DFT results

1. Cs2YbCl4 [No. 139]: DFT-LDA (remark: without LO-TO splitting) highest zone-center phonon 277 cm-1
2. CsAuTe3 [No. 15]: r2SCAN meta-GGA hole mass (harmonic mean over directions) 0.564 m_e, highest zone-centre vibration of the computed cell 184.1 cm⁻¹
3. ordered LaSe0.25S0.75At [No. 8]: PET-MAD-S 1.6+D3(BJ) (machine-learned potential) formation energy -2.16 eV/atom
4. K2Tl3InCl6 [No. 5]: r2SCAN meta-GGA volume 32.5 Å³/atom
5. ordered Mg0.25Zn0.75O [No. 121], uniaxial strain ε = +0.5% along [100]: r2SCAN meta-GGA volume 11.8 Å³/atom
6. BaGa2B2O7 [R32]: r2SCAN meta-GGA calculated smallest direct gap 4.602 eV
7. TiMoN2 [No. 174]: DFT (PBEsol) resistivity at 300 K 29.9 μΩ cm
8. RbKLiTiOF5 [No. 44]: HSE06 hybrid DFT lowest optical phonon at the zone centre (negative if imaginary) 91.40 cm⁻¹